Relaxed structures from a DFT study of Au on Al's site at the Al core of the 30° Shockley partial in AlSb (F-43m)

They can include metastable forms and reference structures, such as a clean host or a free molecule. Learned potentials proposed many of the starting structures, and made any amorphous part.

The defect in the dipole's cell (Al287AuSb288), relaxed in r2SCAN:
576
Lattice="23.3494 -21.4254 1.0394 22.1577 21.4254 -0.9375 0 0 17.4789" pbc="T T T"
Sb 13.611 10.255 -0.4
Al 31.293 11.137 -0.323
Al 16.152 11.152 -0.264
Sb 18.73 6.683 -0.209
Sb 26.311 6.669 -0.169
Al 21.257 7.569 -0.171
Al 28.821 7.562 -0.23
Sb 21.225 10.241 -0.191
Sb 28.788 10.231 -0.237
Al 23.748 11.128 -0.184
Sb 16.166 13.827 -0.244
Sb 23.749 13.802 -0.151
Al 18.7 14.71 -0.162
Al 26.266 14.69 -0.182
Sb 23.874 3.105 -0.08
Al 18.802 4.014 -0.133
Al 26.385 3.998 -0.106
Sb 18.76 17.388 -0.073
Sb 26.297 17.365 -0.102
Al 21.299 18.274 -0.046
Sb 14.118 -0.486 0.138
Sb 21.503 -0.451 0.071
Al 24.018 0.434 0.061
Al 16.574 0.46 0.052
Al 14.142 -3.166 0.299
Al 29.28 -3.135 0.263
Sb 34.433 -3.932 0.376
Al 11.683 -6.863 0.498
Al 34.413 -6.595 0.507
Sb 11.711 -4.234 0.507
Sb 9.136 -7.633 0.644
Al 6.64 -3.149 0.769
Au 36.983 -3.276 0.86
Sb 6.692 -0.457 0.928
Al 4.24 0.484 1.038
Sb 37.358 -0.573 1.243
Sb 44.874 -0.466 1.165
Al 42.365 0.434 1.228
Sb 4.606 3.14 1.314
Al 7.175 4.011 1.391
Sb 7.238 6.689 1.493
Al 37.644 4.127 1.571
Sb 37.633 6.779 1.638
Al 35.194 0.735 1.719
Al 9.79 7.551 1.702
Sb 12.441 3.075 1.825
Sb 35.11 3.345 1.801
Al 32.591 7.613 1.819
Sb 32.572 10.275 1.84
Al 12.345 11.195 1.756
Sb 14.911 6.684 1.868
Sb 30.094 6.689 1.95
Sb 17.427 10.247 1.931
Sb 10.434 -0.666 1.995
Al 14.968 4.009 1.954
Al 30.145 4.019 1.999
Sb 22.525 6.673 2.021
Al 17.448 7.574 1.96
Al 25.044 7.56 2.013
Sb 25.01 10.232 1.996
Al 19.957 11.136 1.991
Al 27.526 11.118 1.954
Sb 19.971 13.812 2.021
Sb 27.519 13.788 1.984
Al 22.496 14.699 2.044
Sb 20.079 3.114 2.074
Sb 27.653 3.103 2.084
Al 22.599 4.002 2.09
Sb 22.554 17.376 2.128
Al 25.075 18.279 2.109
Sb 25.329 -0.458 2.242
Sb 32.895 -0.447 2.24
Al 27.846 0.432 2.213
Sb 17.735 -0.448 2.296
Al 20.244 0.447 2.251
Al 12.819 0.45 2.254
Sb 20.398 -18.303 2.383
Al 22.918 -17.393 2.351
Sb 22.992 -14.714 2.436
Al 25.52 -13.823 2.449
Sb 22.932 -4.011 2.381
Al 17.879 -3.119 2.406
Al 25.456 -3.131 2.389
Al 17.992 -13.783 2.494
Sb 17.983 -11.117 2.528
Sb 25.548 -11.145 2.482
Al 28.081 -10.259 2.53
Al 20.501 -10.237 2.481
Sb 20.474 -7.566 2.466
Sb 28.078 -7.579 2.503
Al 15.421 -6.701 2.548
Al 22.996 -6.684 2.45
Sb 15.378 -4.028 2.499
Sb 30.566 -4 2.497
Al 33.131 -3.147 2.502
Al 30.615 -6.687 2.574
Al 10.397 -3.28 2.617
Sb 33.169 -11.18 2.688
Al 12.935 -10.28 2.672
Sb 12.921 -7.62 2.709
Sb 35.719 -7.539 2.72
Al 7.87 -6.754 2.84
Sb 7.885 -4.091 2.901
Al 38.272 -6.666 2.988
Al 8.156 0.459 2.998
Sb 38.324 -4.019 3.053
Al 40.841 -3.171 3.183
Sb 3.072 -0.463 3.231
Al 0.576 0.453 3.289
Sb 41.054 -0.468 3.384
Al 38.575 0.533 3.369
Sb 8.5 3.083 3.56
Sb 38.813 3.185 3.747
Al 11.078 3.913 3.942
Sb 11.076 6.615 3.916
Al 36.379 7.619 3.853
Al 33.822 4.138 4.01
Sb 33.849 6.785 4.007
Al 13.61 7.558 4.029
Sb 13.612 10.25 3.966
Al 31.305 11.144 4.037
Al 28.826 7.573 4.138
Sb 28.795 10.243 4.129
Al 16.158 11.128 4.115
Sb 16.177 13.802 4.132
Sb 16.257 3.114 4.18
Sb 31.383 3.137 4.205
Al 18.793 4.002 4.238
Sb 18.725 6.674 4.16
Sb 26.317 6.673 4.196
Al 21.253 7.563 4.198
Sb 21.229 10.238 4.175
Al 23.752 11.128 4.185
Sb 23.764 13.804 4.215
Al 18.708 14.701 4.212
Al 26.283 14.698 4.186
Sb 23.876 3.107 4.283
Al 26.384 4.001 4.259
Sb 18.79 17.38 4.309
Sb 26.34 17.377 4.262
Al 21.315 18.276 4.336
Sb 21.543 -0.455 4.423
Sb 29.087 -0.467 4.439
Al 24.047 0.438 4.407
Al 16.41 0.452 4.448
Al 31.577 0.476 4.381
Sb 24.163 -18.293 4.529
Al 26.699 -17.387 4.546
Al 19.176 -17.372 4.586
Sb 26.779 -14.711 4.637
Al 21.742 -13.81 4.629
Sb 24.262 -7.575 4.645
Sb 19.15 -4.016 4.587
Sb 26.727 -4.019 4.602
Al 21.662 -3.125 4.556
Al 29.258 -3.143 4.643
Sb 13.88 -0.467 4.563
Sb 19.222 -14.697 4.668
Al 29.32 -13.826 4.707
Sb 21.754 -11.134 4.664
Sb 29.358 -11.145 4.728
Al 24.28 -10.25 4.663
Al 16.721 -10.25 4.726
Sb 16.697 -7.581 4.718
Al 19.21 -6.688 4.653
Al 26.793 -6.697 4.673
Al 14.099 -3.136 4.672
Sb 14.212 -11.154 4.824
Al 31.901 -10.257 4.846
Sb 31.915 -7.563 4.789
Sb 34.482 -3.933 4.778
Al 11.624 -6.69 4.875
Al 34.458 -6.638 4.882
Sb 11.591 -3.994 4.889
Sb 9.129 -7.615 5.009
Al 6.706 -3.156 5.132
Al 37.078 -3.178 5.219
Sb 6.971 -0.473 5.238
Al 4.439 0.453 5.369
Sb 44.792 -0.461 5.542
Sb 37.346 -0.471 5.575
Al 42.286 0.452 5.594
Sb 4.637 3.126 5.673
Al 7.194 4.003 5.74
Sb 7.249 6.685 5.85
Al 37.637 4.121 5.968
Sb 37.624 6.773 6.032
Al 9.797 7.549 6.063
Al 12.35 11.171 6.129
Al 35.101 0.707 6.154
Sb 12.401 3.048 6.218
Sb 35.107 3.316 6.192
Sb 14.9 6.663 6.242
Al 32.578 7.628 6.209
Sb 32.566 10.285 6.21
Al 14.947 3.982 6.333
Sb 30.083 6.696 6.322
Al 17.443 7.55 6.334
Sb 17.433 10.224 6.303
Al 27.526 11.113 6.325
Sb 20.086 3.111 6.438
Al 30.121 4.028 6.39
Sb 22.529 6.67 6.388
Al 25.047 7.556 6.38
Sb 25.012 10.227 6.364
Al 19.962 11.123 6.359
Sb 19.983 13.8 6.386
Sb 27.516 13.781 6.358
Al 22.508 14.695 6.408
Sb 27.633 3.106 6.457
Al 22.604 3.999 6.458
Sb 22.579 17.372 6.493
Al 25.096 18.285 6.466
Sb 17.764 -0.455 6.597
Sb 25.285 -0.464 6.618
Sb 32.82 -0.471 6.625
Al 20.265 0.445 6.582
Al 27.788 0.435 6.595
Al 22.91 -17.39 6.723
Sb 20.384 -18.296 6.759
Sb 22.985 -14.712 6.807
Al 25.514 -13.817 6.82
Sb 20.468 -7.571 6.842
Al 22.99 -6.69 6.825
Sb 15.378 -4.035 6.839
Sb 22.921 -4.016 6.758
Al 17.878 -3.125 6.759
Al 25.442 -3.135 6.766
Al 12.668 0.431 6.807
Al 17.987 -13.791 6.871
Sb 17.977 -11.123 6.906
Sb 25.546 -11.141 6.851
Al 28.082 -10.259 6.903
Al 20.497 -10.243 6.855
Sb 28.077 -7.579 6.874
Al 15.425 -6.707 6.903
Sb 30.576 -4.011 6.862
Al 33.134 -3.151 6.92
Al 12.933 -10.285 7.008
Sb 12.922 -7.625 7.002
Al 30.617 -6.697 6.953
Sb 33.17 -11.181 7.057
Sb 35.717 -7.559 7.113
Al 7.867 -6.765 7.218
Al 10.374 -3.276 7.191
Al 38.267 -6.696 7.342
Sb 7.867 -4.106 7.306
Sb 38.303 -4.006 7.461
Al 40.866 -3.146 7.533
Sb 3.11 -0.453 7.519
Al 0.606 0.457 7.596
Al 8.002 0.487 7.551
Sb 10.371 -0.66 7.809
Sb 41.014 -0.457 7.776
Al 38.505 0.481 7.896
Sb 8.463 3.114 7.95
Sb 38.785 3.15 8.135
Al 36.36 7.639 8.239
Al 11.056 3.928 8.324
Sb 11.067 6.626 8.289
Sb 13.614 10.247 8.34
Al 33.826 4.111 8.424
Sb 33.842 6.769 8.376
Al 13.608 7.555 8.4
Al 31.292 11.139 8.409
Sb 16.279 3.112 8.547
Sb 18.737 6.67 8.529
Al 28.817 7.564 8.519
Sb 21.234 10.233 8.546
Sb 28.787 10.233 8.503
Al 16.158 11.128 8.47
Sb 16.183 13.81 8.488
Sb 31.371 3.137 8.571
Al 18.806 4.003 8.606
Al 26.378 3.998 8.642
Sb 26.308 6.669 8.57
Al 21.262 7.561 8.567
Al 23.755 11.122 8.554
Sb 23.759 13.796 8.586
Al 18.722 14.696 8.571
Al 26.274 14.688 8.556
Sb 26.309 17.363 8.634
Sb 23.868 3.104 8.659
Sb 18.792 17.375 8.66
Al 21.329 18.279 8.689
Sb 21.497 -0.452 8.804
Sb 29.041 -0.47 8.794
Al 24.011 0.434 8.79
Al 16.577 0.458 8.791
Al 31.517 0.475 8.765
Sb 24.172 -18.293 8.888
Al 26.71 -17.39 8.901
Al 21.642 -3.123 8.927
Sb 14.121 -0.487 8.877
Al 19.152 -17.39 8.964
Sb 19.211 -14.712 9.043
Sb 26.783 -14.714 8.997
Al 21.732 -13.82 9.002
Sb 21.752 -11.144 9.034
Al 24.277 -10.257 9.035
Sb 24.261 -7.581 9.014
Al 19.195 -6.684 9.024
Al 26.791 -6.701 9.044
Sb 19.129 -4.011 8.959
Sb 26.732 -4.024 8.965
Al 14.142 -3.167 9.039
Al 29.264 -3.14 9.016
Al 29.326 -13.838 9.07
Sb 29.36 -11.154 9.097
Al 16.708 -10.245 9.1
Sb 16.679 -7.574 9.091
Sb 14.188 -11.121 9.199
Al 31.901 -10.265 9.22
Sb 31.911 -7.571 9.168
Al 11.683 -6.863 9.237
Sb 11.711 -4.234 9.245
Sb 34.467 -3.935 9.187
Al 34.452 -6.641 9.272
Sb 9.135 -7.632 9.378
Al 6.649 -3.149 9.506
Al 37.036 -3.081 9.636
Sb 6.694 -0.457 9.663
Al 4.244 0.485 9.771
Sb 44.871 -0.46 9.882
Al 42.364 0.446 9.942
Sb 37.172 -0.405 10.061
Sb 4.609 3.141 10.052
Al 7.177 4.011 10.13
Sb 7.238 6.689 10.233
Al 37.577 4.089 10.356
Sb 37.619 6.749 10.394
Al 9.791 7.546 10.442
Al 12.349 11.166 10.504
Sb 12.441 3.073 10.565
Sb 35.072 3.259 10.573
Sb 14.913 6.679 10.609
Al 32.572 7.639 10.57
Sb 32.563 10.295 10.578
Sb 10.434 -0.667 10.734
Al 14.97 4.005 10.694
Sb 30.086 6.687 10.695
Al 17.453 7.558 10.695
Sb 17.438 10.228 10.66
Sb 25.012 10.23 10.739
Al 19.965 11.127 10.726
Al 27.527 11.118 10.697
Sb 27.519 13.788 10.726
Sb 20.08 3.111 10.817
Sb 27.645 3.106 10.831
Al 22.601 3.999 10.835
Al 30.143 4.013 10.783
Sb 22.527 6.67 10.764
Al 25.046 7.558 10.757
Sb 19.983 13.802 10.757
Al 22.507 14.696 10.778
Al 25.09 18.28 10.843
Sb 32.736 -0.47 10.933
Sb 22.574 17.372 10.86
Sb 25.287 -0.464 10.984
Sb 17.739 -0.447 11.037
Al 12.82 0.449 10.993
Al 20.25 0.446 10.994
Al 27.789 0.434 10.973
Sb 20.396 -18.3 11.123
Al 22.918 -17.393 11.087
Sb 22.918 -4.018 11.117
Al 17.878 -3.119 11.146
Al 25.438 -3.136 11.127
Sb 22.989 -14.717 11.175
Al 17.974 -13.8 11.242
Al 25.518 -13.827 11.188
Sb 25.544 -11.15 11.221
Al 20.493 -10.247 11.221
Sb 20.467 -7.575 11.205
Sb 28.069 -7.589 11.243
Al 22.987 -6.691 11.19
Sb 15.377 -4.026 11.239
Sb 30.558 -4.022 11.235
Sb 17.975 -11.13 11.27
Al 28.078 -10.266 11.271
Al 15.42 -6.699 11.289
Al 30.606 -6.702 11.33
Al 33.093 -3.109 11.309
Sb 33.168 -11.184 11.432
Al 12.931 -10.274 11.416
Sb 12.919 -7.614 11.449
Al 10.399 -3.28 11.357
Al 35.055 0.713 11.374
Sb 35.72 -7.564 11.489
Al 7.871 -6.754 11.578
Sb 7.886 -4.09 11.642
Al 38.275 -6.709 11.707
Al 8.154 0.457 11.737
Sb 38.326 -4.029 11.779
Al 40.888 -3.157 11.896
Sb 3.075 -0.462 11.961
Al 0.579 0.455 12.015
Sb 41.138 -0.478 12.114
Al 38.641 0.397 12.215
Sb 8.499 3.081 12.299
Sb 38.804 3.102 12.478
Al 36.365 7.625 12.597
Al 11.077 3.91 12.682
Sb 11.074 6.611 12.656
Sb 33.83 6.821 12.745
Sb 13.613 10.241 12.713
Al 33.865 4.181 12.769
Al 13.61 7.552 12.77
Al 16.161 11.116 12.83
Al 31.301 11.153 12.781
Sb 16.186 13.783 12.848
Sb 16.258 3.114 12.921
Sb 31.426 3.105 12.94
Sb 18.725 6.675 12.903
Sb 26.317 6.672 12.941
Al 21.254 7.564 12.94
Al 28.826 7.573 12.885
Sb 21.228 10.238 12.919
Sb 28.794 10.244 12.873
Al 23.752 11.129 12.926
Al 18.713 14.694 12.94
Al 26.282 14.699 12.927
Sb 23.877 3.107 13.031
Al 18.794 4.002 12.981
Al 26.386 3.999 13.011
Sb 23.762 13.806 12.958
Sb 18.796 17.369 13.032
Sb 26.338 17.379 13.005
Al 31.527 0.41 13.142
Al 21.319 18.271 13.054
Sb 21.543 -0.454 13.173
Sb 29.026 -0.468 13.183
Al 24.046 0.438 13.167
Al 16.413 0.453 13.188
Sb 24.164 -18.292 13.264
Al 19.148 -17.397 13.327
Al 26.7 -17.388 13.283
Sb 19.15 -4.016 13.327
Sb 26.71 -4.03 13.329
Al 21.661 -3.125 13.298
Sb 13.882 -0.466 13.304
Sb 19.214 -14.717 13.407
Sb 26.78 -14.712 13.376
Al 21.732 -13.822 13.369
Al 29.32 -13.827 13.447
Sb 21.748 -11.145 13.403
Al 24.273 -10.259 13.402
Sb 24.253 -7.583 13.383
Al 19.21 -6.687 13.393
Al 26.782 -6.705 13.413
Al 14.099 -3.134 13.413
Al 29.233 -3.139 13.377
Sb 29.359 -11.145 13.468
Al 16.721 -10.247 13.466
Sb 16.697 -7.579 13.457
Sb 31.919 -7.562 13.535
Sb 34.487 -3.909 13.541
Sb 14.213 -11.148 13.564
Al 31.902 -10.256 13.592
Al 11.623 -6.685 13.616
Al 34.459 -6.617 13.644
Sb 11.591 -3.99 13.63
Sb 9.127 -7.607 13.751
Al 6.705 -3.157 13.874
Al 37.105 -3.147 13.994
Sb 6.965 -0.474 13.978
Al 35.133 0.694 14.004
Al 4.431 0.452 14.109
Sb 44.828 -0.469 14.276
Al 42.334 0.442 14.35
Sb 37.451 -0.497 14.428
Sb 4.634 3.124 14.413
Al 7.191 4.001 14.48
Sb 7.247 6.682 14.59
Al 37.616 4.1 14.679
Sb 37.631 6.759 14.754
Al 9.795 7.548 14.803
Sb 35.132 3.228 14.882
Al 32.573 7.647 14.945
Al 12.345 11.186 14.868
Sb 12.4 3.048 14.958
Sb 14.899 6.665 14.985
Sb 17.423 10.238 15.042
Sb 32.564 10.3 14.955
Al 14.947 3.983 15.074
Al 30.152 4.01 15.103
Sb 22.528 6.673 15.132
Sb 30.089 6.686 15.061
Al 17.439 7.563 15.072
Al 25.046 7.559 15.123
Sb 25.009 10.23 15.108
Al 19.955 11.131 15.099
Al 27.524 11.115 15.067
Sb 19.971 13.807 15.132
Sb 27.512 13.784 15.101
Al 22.497 14.699 15.148
Sb 20.085 3.114 15.183
Sb 27.653 3.104 15.201
Al 22.604 4.002 15.201
Sb 22.56 17.376 15.233
Al 25.081 18.284 15.207
Sb 17.765 -0.453 15.34
Sb 32.98 -0.418 15.266
Al 20.265 0.448 15.33
Sb 25.298 -0.461 15.379
Al 27.806 0.433 15.365
Sb 20.391 -18.3 15.492
Al 22.911 -17.391 15.46
Sb 22.987 -14.714 15.545
Sb 22.926 -4.015 15.497
Al 17.881 -3.123 15.5
Al 25.447 -3.133 15.504
Al 12.666 0.432 15.546
Al 17.985 -13.793 15.606
Al 25.514 -13.818 15.558
Sb 17.981 -11.124 15.643
Sb 25.544 -11.142 15.589
Al 28.078 -10.259 15.641
Al 20.498 -10.242 15.594
Sb 20.47 -7.57 15.581
Sb 28.074 -7.58 15.609
Al 15.427 -6.704 15.642
Al 22.991 -6.688 15.564
Sb 15.381 -4.032 15.579
Sb 30.557 -4.003 15.571
Al 12.933 -10.278 15.745
Sb 12.924 -7.62 15.742
Al 30.61 -6.686 15.692
Al 33.096 -3.095 15.662
Sb 33.169 -11.184 15.798
Sb 35.723 -7.551 15.858
Al 10.372 -3.275 15.933
Al 7.864 -6.765 15.963
Al 38.286 -6.687 16.051
Sb 7.863 -4.105 16.051
Sb 38.319 -4.057 16.156
Al 40.832 -3.176 16.247
Sb 3.11 -0.454 16.265
Al 7.997 0.486 16.292
Al 0.605 0.452 16.35
Sb 10.368 -0.659 16.548
Sb 41.096 -0.485 16.521
Al 38.623 0.486 16.639
Sb 8.461 3.113 16.69
Sb 38.819 3.164 16.837
Sb 11.066 6.627 17.029
Al 36.371 7.644 16.951
Al 11.055 3.93 17.064
Al 33.863 4.106 17.06
Sb 33.858 6.765 17.092
Al 13.605 7.565 17.14
Sb 16.278 3.115 17.288
Sb 31.411 3.134 17.298
Al 31.672 0.472 17.433
Sb 29.154 -0.456 17.533
Sb 24.168 -18.296 17.629
Al 26.704 -17.395 17.642
Al 19.17 -17.375 17.698
Sb 26.778 -14.72 17.736
Al 21.743 -13.81 17.74
Sb 19.135 -4.008 17.699
Sb 26.744 -4.013 17.704
Al 21.65 -3.121 17.668
Sb 19.226 -14.7 17.776
Al 29.32 -13.845 17.81
Sb 29.349 -11.164 17.834
Sb 21.759 -11.135 17.773
Al 16.713 -10.241 17.834
Al 24.283 -10.249 17.773
Sb 16.683 -7.571 17.83
Sb 24.269 -7.573 17.753
Al 19.199 -6.681 17.763
Al 26.799 -6.691 17.781
Sb 14.193 -11.117 17.931
Sb 31.898 -7.589 17.895
Al 31.886 -10.272 17.957
